Computed values

Li2PbGeCl6 (R3, rhombohedral) by rVV10 (remark: doubtful: it includes the strain energy of another functional's geometry) -> heat of formation -1.51 eV/atom
KNaPtAs2 (Cmcm, orthorhombic) by rev-vdW-DF2 (remark: doubtful: it includes the strain energy of another functional's geometry) -> heat of formation -0.46 eV/atom
MgLaCuGa2 (I-4m2, tetragonal) by DFT-PBEsol -> heat of formation -0.41 eV/atom
Y4TeSe2 (R-3m, rhombohedral) by r2SCAN+D3(BJ)-ATM -> heat of formation -1.62 eV/atom